- 3C-SiC, gold on the silicon site (Au_Si), 3C polytype, charge -1, spin 1, about C3v symmetry, nucleus: C with 3 Si at 1.81 to 1.82 Å and 1 Au at 2.11 Å, 2.11 Å from the atom with the most spin: r2SCAN on HSE06 geometries (remark: the ground state is unsure) net spin on the atom (in its Voronoi cell) 0.039 electrons
- HfO2 (Pca21), interstitial O next to interstitial O, charge +1, spin 1/2, about C1 symmetry, nucleus: Hf with 8 O at 1.99 to 2.28 Å, 2.97 Å from the atom with the most spin: PBEsol on HSE06 geometries (remark: this charge is never the stable one; the electron may be partly the host's own) net spin on the atom (in its Voronoi cell) 0.001 electrons